DFT results

Q: What does vdW-DF2 give for Sc on the Ba site (Sc_Ba) (6-fold site) in Ba3P2O8 (R-3m, #166) (Sc doping level: 16.7%) (remark: doubtful: the cells may differ in a second way, such as a distortion that only some of them made, so their differences needn't come from the stated change)?
A: The largest spin moment on one atom is 0.747 μB.

Task: estimate the r²SCAN+D3(BJ) result for the (010) face of YTaN2O (Pmc21, #26) (6.1-Å-thick slab) (remark: doubtful: it includes the strain energy of another functional's geometry).
Answer: surface energy 1.04 J/m2

Q: What does SevenNet-l3i5 (machine-learned potential) give for Sn4TeSe3 (Pm-3m, #221)?
A: The highest zone-centre vibration of the computed cell is 93.37 cm⁻¹.

Task: estimate the r²SCAN+SOC result for Si on the P site (Si_P) (site 5 of 5) in Ga5Al3P5As3 (Pm, #6) (1 of 10 replaced).
Answer: substitution energy 1.47 eV